With DFT (PBEsol), we obtain for the v<sub>Ag</sub><sup>0</sup> defect in monoclinic Pd<sub>6</sub>Au<sub>2</sub>Ag (No. 12) (36-atom supercell, referenced to the pure elements) an E<sub>f</sub> of 1.52 eV.
With SevenNet-0+D3(BJ) (machine-learned potential), we obtain for the Zn<sub>Mg</sub><sup>0</sup> defect (next to 1 S and 3 Te) in rhombohedral Mg<sub>2</sub>Zn<sub>5</sub>STe<sub>6</sub> (No. 160) (42-atom supercell, referenced to the pure elements) an E<sub>f</sub> of 0.93 eV.
Calculations on the v<sub>Sn</sub><sup>0</sup> defect (site 5 of 7) in monoclinic Sn<sub>7</sub>Si<sub>9</sub> (No. 8) (48-site supercell, μ_Si at the Si-rich limit) with r2SCAN+rVV10 (remark: doubtful: it includes the strain energy of another functional's geometry) yield an E<sub>f</sub> of 1.08 eV.
Calculations on a neutral Ge vacancy in Ti4AlGeC2 (P-6m2) (32-atom cell, from the pure elements) with DFT-LDA (remark: doubtful: it includes the strain energy of another functional's geometry) yield an E<sub>f</sub> of 2.67 eV.